{"formula": "a-InGaZnO4 (low density, 4.75 g/cc)", "case": "O atom (bonded to 3 In and 1 Ga; 2.45 Å from the defect) at interstitial H (charge -1; as a hydroxyl; nearest metals Zn at 2.4 Å, In at 2.5 Å, Zn at 2.5 Å, Zn at 2.9 Å and Ga at 3.1 Å)", "xc": "LAK on r2SCAN geometries", "remark": "such values missed their lab check; a learned potential made the glass; metals trap two of the electrons, and in HSE06 such forms are almost never as stable as charge +1", "quadrupole coupling C_Q of ¹⁷O [MHz]": 1.97}